{"formula": "Hg2MgY", "sg": "Fm-3m", "xc": "DFT-PBEsol", "phonon-limited resistivity at 300 K along the best direction, with spin-orbit coupling [μΩ cm]": 12.63, "ratio of the highest to the lowest resistivity by direction, with spin-orbit coupling": 1, "phonon-limited resistivity at 77 K by Ziman's formula, with spin-orbit coupling [μΩ cm]": 2.67, "rise of the phonon-limited resistivity with temperature at 300 K, with spin-orbit coupling [% per K]": 0.34, "Drude lifetime of the electrons at 300 K, with spin-orbit coupling [fs]": 12.4, "plasma energy in PBEsol, with spin-orbit coupling [eV]": 5.58}
{"formula": "Ru2MgSc", "sg": "Fm-3m", "xc": "DFT (r2SCAN)", "net magnetic moment [μB per atom]": 0.00}
{"formula": "Cu2CsS2", "sg": "I4/mmm", "xc": "DFT (r2SCAN)", "density [g/cm³]": 4.99, "cohesive energy [eV/atom]": 3.58, "states at Fermi level [per eV per atom]": 0.61}
{"formula": "PaLaN2Se", "sg": "P4mm", "xc": "DFT (r2SCAN)", "density [g/cm³]": 7.17, "energy above competing phases [meV/atom]": 17, "cohesive energy [eV/atom]": 6.53}
{"formula": "KSnH3", "sg": "Cm", "xc": "r²SCAN+rVV10", "volume [Å³ per atom]": 19.7}
{"formula": "Cr2BiRbO8", "sg": "C2/m", "xc": "r²SCAN+rVV10", "formation energy [eV per atom]": -1.85}
{"formula": "Sr3Li4Sb4", "sg": "Immm", "xc": "DFT (r2SCAN)", "formation energy [eV per atom]": -1.04}
{"formula": "TlSbS2", "sg": "P21/m", "xc": "DFT (r2SCAN)", "mean electron effective mass [electron masses]": 0.35}
{"formula": "BaHfN2", "sg": "P4/nmm", "xc": "DFT (r2SCAN)", "mean electron effective mass [electron masses]": 0.33}
{"formula": "MgCuAl2", "sg": "Cmcm", "xc": "r²SCAN, for the best-conducting or the mean polarisation", "energy of the lowest plasmon for the best-conducting or the mean polarisation [eV]": 14.84}
{"formula": "CaNH", "sg": "R3m", "xc": "DFT (r2SCAN)", "mean electron effective mass [electron masses]": 0.49}
{"formula": "Be2OsNi", "sg": "Fm-3m", "xc": "DFT (r2SCAN)", "volume [Å³ per atom]": 9.8}